Simulation summary

r²SCAN predicts that Ga$_2$SnF$_8$ in P-3m1 has an electron DOS mass m$_{de}$ of 1.2 mₑ, a N$_C$ (300 K) of 3.4e+19 cm^-3, an energy distance from the lowest conduction band to the next of 3.53 eV, an effective mass of a hole (m*$_h$) of 2.8 mₑ, a valence-band density-of-states effective mass of 5.5 mₑ and an effective valence band density of states (300 K) of 3.3e+20 cm^-3.
r2SCAN+U gives Mg1 Mn3 Ni1 O8 in R-3m, #166 an electron DOS mass m$_{de}$ of 2.5 mₑ, a N$_C$ (300 K) of 1e+20 cm^-3, an energy offset of the next same-spin conduction band of 0.03 eV, a separation between E$_c$↑ and E$_c$↓ of 0.54 eV, an effective mass of a hole (m*$_h$) of 2.4 mₑ and a valence-band density-of-states effective mass of 4.0 mₑ.
r²SCAN gives SrPb$_2$HgF$_8$ in Pmmm an electron DOS mass m$_{de}$ of 0.91 mₑ, a N$_C$ (300 K) of 2.2e+19 cm^-3, an energy distance from the lowest conduction band to the next of 2.46 eV, an effective mass of a hole (m*$_h$) of 3.6 mₑ, a valence-band density-of-states effective mass of 6.2 mₑ and an effective valence band density of states (300 K) of 3.9e+20 cm^-3.
r2SCAN+rVV10 predicts that C$_4$H$_5$N$_3$O$_5$ in P-1 has an electron DOS mass m$_{de}$ of 6.2 mₑ, a N$_C$ (300 K) of 3.9e+20 cm^-3, an energy distance from the lowest conduction band to the next of 0.22 eV, an effective mass of a hole (m*$_h$) of 4.6 mₑ, a valence-band density-of-states effective mass of 6.7 mₑ and an effective valence band density of states (300 K) of 4.4e+20 cm^-3.
r2SCAN+rVV10 gives C$_6$H$_{12}$O in Pc an electron DOS mass m$_{de}$ of 3.4 mₑ, a N$_C$ (300 K) of 1.6e+20 cm^-3, an energy distance from the lowest conduction band to the next of 0.04 eV, an effective mass of a hole (m*$_h$) of 12 mₑ, a valence-band density-of-states effective mass of 9.7 mₑ and an effective valence band density of states (300 K) of 7.6e+20 cm^-3.
r²SCAN gives α-NbO$_2$ an electron DOS mass m$_{de}$ of 5.1 mₑ, a N$_C$ (300 K) of 2.8e+20 cm^-3, an energy distance from the lowest conduction band to the next of 0.00 eV, an effective mass of a hole (m*$_h$) of 6.5 mₑ, a valence-band density-of-states effective mass of 7.8 mₑ and an effective valence band density of states (300 K) of 5.5e+20 cm^-3.
r2SCAN+rVV10 gives RbAsSe3 in P21 an electron DOS mass m$_{de}$ of 0.84 mₑ, a N$_C$ (300 K) of 1.9e+19 cm^-3, an energy distance from the lowest conduction band to the next of 0.30 eV, an effective mass of a hole (m*$_h$) of 1.5 mₑ, a valence-band density-of-states effective mass of 2.5 mₑ and an effective valence band density of states (300 K) of 1e+20 cm^-3.
r2SCAN+U gives K$_2$NiWO$_2$(PO$_4$)$_2$ in P4$_1$2$_1$2 an electron DOS mass m$_{de}$ of 3.8 mₑ, a N$_C$ (300 K) of 1.9e+20 cm^-3, an energy offset of the next same-spin conduction band of 0.00 eV, a separation between E$_c$↑ and E$_c$↓ of 0.11 eV, an effective mass of a hole (m*$_h$) of 6.9 mₑ and a valence-band density-of-states effective mass of 6.9 mₑ.
r2SCAN+rVV10 gives C$_{17}$H$_{10}$FN$_3$O$_2$ in P-1 an electron DOS mass m$_{de}$ of 8.0 mₑ, a N$_C$ (300 K) of 5.6e+20 cm^-3, an energy distance from the lowest conduction band to the next of 0.05 eV, a valence-band density-of-states effective mass of 14 mₑ, an effective valence band density of states (300 K) of 1.4e+21 cm^-3 and an E(VB) − E(VB−1) of 0.03 eV.
r²SCAN predicts that BaNpF6 in Fm-3m has an electron DOS mass m$_{de}$ of 27 mₑ, a N$_C$ (300 K) of 3.5e+21 cm^-3, an energy offset of the next same-spin conduction band of 0.21 eV, a separation between E$_c$↑ and E$_c$↓ of 0.23 eV, a valence-band density-of-states effective mass of 47 mₑ and an effective valence band density of states (300 K) of 8.1e+21 cm^-3.
r²SCAN gives Cu2MnHfS4 in I-42m an electron DOS mass m$_{de}$ of 2.0 mₑ, a N$_C$ (300 K) of 7e+19 cm^-3, an energy offset of the next same-spin conduction band of 0.09 eV, an effective mass of a hole (m*$_h$) of 2.7 mₑ, a valence-band density-of-states effective mass of 4.9 mₑ and an effective valence band density of states (300 K) of 2.8e+20 cm^-3.
r²SCAN gives NH$_4$ZrSnF$_7$ in Pmna an electron DOS mass m$_{de}$ of 12 mₑ, a N$_C$ (300 K) of 1e+21 cm^-3, an energy distance from the lowest conduction band to the next of 0.00 eV, an effective mass of a hole (m*$_h$) of 4.8 mₑ, a valence-band density-of-states effective mass of 4.6 mₑ and an effective valence band density of states (300 K) of 2.4e+20 cm^-3.
r2SCAN+U gives Na2UMoO6 in P21/c an electron DOS mass m$_{de}$ of 1.4 mₑ, a N$_C$ (300 K) of 4.3e+19 cm^-3, an energy offset of the next same-spin conduction band of 0.18 eV, a separation between E$_c$↑ and E$_c$↓ of 0.33 eV, an effective mass of a hole (m*$_h$) of 1.2 mₑ and a valence-band density-of-states effective mass of 2.0 mₑ.
r²SCAN gives K$_3$PtHS$_2$O$_6$Cl$_2$ in Cmc2$_1$ an electron DOS mass m$_{de}$ of 1.4 mₑ, a N$_C$ (300 K) of 4.1e+19 cm^-3, an energy distance from the lowest conduction band to the next of 0.26 eV, an effective mass of a hole (m*$_h$) of 21 mₑ, a valence-band density-of-states effective mass of 11 mₑ and an effective valence band density of states (300 K) of 9.6e+20 cm^-3.
r2SCAN+rVV10 gives SrSnSe$_2$ in Pmn2$_1$ an electron DOS mass m$_{de}$ of 1.0 mₑ, a N$_C$ (300 K) of 2.5e+19 cm^-3, an energy distance from the lowest conduction band to the next of 0.08 eV, an effective mass of a hole (m*$_h$) of 0.24 mₑ, a valence-band density-of-states effective mass of 0.72 mₑ and an effective valence band density of states (300 K) of 1.5e+19 cm^-3.
r²SCAN gives RbMnAsO in Pmc2$_1$ an electron DOS mass m$_{de}$ of 2.3 mₑ, a N$_C$ (300 K) of 8.9e+19 cm^-3, an energy offset of the next same-spin conduction band of 0.02 eV, an effective mass of a hole (m*$_h$) of 0.77 mₑ, a valence-band density-of-states effective mass of 3.6 mₑ and an effective valence band density of states (300 K) of 1.7e+20 cm^-3.